Computed values

Calculations on WNbS<sub>2</sub>Se<sub>2</sub> [#160] with LDA yield a formation energy of -1.00 eV per atom.

With PBEsol, we obtain for YHfAg<sub>4</sub> [#65] a lowest optical phonon at the zone centre (negative if imaginary) of 25.68 cm⁻¹, an electron-phonon coupling constant λ of 0.145 and an electrons' mean free path at 300 K of 15.21 nm.